formula & space group & system & theory & remark & result & experiment \\
\hline
Sc6HfZrO12 & Pm & - & DFT (r2SCAN) & - & bulk modulus K 202 GPa & - \\
BiSbSe3 & Pmn21 & sheet, 1 layer & rVV10 & doubtful & hole effective mass (harmonic mean over directions) 0.603 m_0 & - \\
Zr2Ni2GeSb & I-42d & - & SevenNet-l3i5 (machine-learned potential) & - & lowest zone-center optical phonon frequency (negative if imaginary) 75.01 1/cm & - \\
NbW3Mo2 & P4/mmm & - & SCAN+rVV10 & - & electronic DOS in a window of about ±0.4 eV centered on the Fermi energy 0.455 states/eV per atom & - \\
Zn8S5Se3 & Pmm2 & Al substituting for Zn (site 4 of 5), 1 in 16 & PET-OMat-S+D3(BJ) (machine-learned potential) & - & substitution energy 0.21 eV & - \\
KNa2YBr5Cl & P1 & - & DFT (r2SCAN) & doubtful & electron effective mass m* 4.62 m_0 & - \\
Zr3Ta5C8 & Cm & neutral O in an interstitial position, 48-atom cell, from the pure elements & DFT-PBEsol & - & formation energy E_f 1.13 eV & - \\
chalcopyrite CdGeP2 & I-42d & Sc substituting for Cd, 1 in 8 & hybrid DFT (HSE06) & - & calculated widest band gap in the vicinity of the Fermi level 1.338 eV; calculated HOMO-LUMO gap 0.000 eV; total spin moment per cell 1 μB; largest local magnetic moment (spin contribution) 0.307 μB & undoped CdGeP2 (I-42d): band gap = 1.8 eV \\